DFT results

| crystal | space group | functional | result |
|---|---|---|---|
| Cs2Ca2AsSb | P4mm | DFT (PBEsol) | E_f -0.85 eV/atom |
| tetragonal BeZnSn2N4 | I-4, #82 | M06-SX | theoretical smallest direct gap 2.067 eV |
| K2BaMoWO8 | R3m | WC | E_f -2.55 eV/atom |
| tetragonal Rh4PtAl5 | P4/mmm, #123 | rSCAN | density of states N(E) averaged over approximately EF ± 0.2 eV 0.273 states/eV per atom |